According to r2SCAN+rVV10, a freestanding (112)-oriented tetragonal Hf₀.₅Zr₀.₅O₂ (P42/nmc) thin film with a thickness of 12 cation layers (indexed on a 3.6 × 3.6 × 5.2 Å cell, Hf and Zr in alternate planes, bare) (remark: not checked against measurements; it may have no barrier to the lower form; only metastable; the k-mesh can miss a band edge) has an electron affinity from the bulk CBM, averaged over both surfaces of 2.44 eV.